| Crystal | System | Theory | Remark | log10 of the site-normalized net reaction rate in s⁻¹ at 150 °C, with competing channels neglected | log10 of the site-normalized net reaction rate in s⁻¹ at 250 °C, with competing channels neglected | log10 of the site-normalized net reaction rate in s⁻¹ at 350 °C, with competing channels neglected |
|---|---|---|---|---|---|---|
| a-SiO2 (4.1 OH/nm²) | reaction [C2H3O2]* + Ru(EtCp)2 → EtCp* + [C2H3O2]Ru(EtCp) (Ru(EtCp)2 = bis(ethylcyclopentadienyl)ruthenium) at a full inhibitor layer of acetic acid (bound by AcOH + OH* → C2H3O2* + H2O; 3.4 per nm²), 1.45 nm² cell, gas at 10 Pa | transition-state theory on optB88-vdW//r2SCAN+rVV10 | not checked against measurements; from a constrained structure, not a true saddle; one patch of a glass that a learned potential made; the slab has a lower form; with estimated vibrations | -28.2 | -22.3 | -18.7 |